HSE run on Al2Ga2Se4TeS (P1) finished: energy of mixing ΔE_mix (reference states: Ga4Se4TeS and Al4Se4TeS, both in space group Pmm2) = 1.512 meV atom⁻¹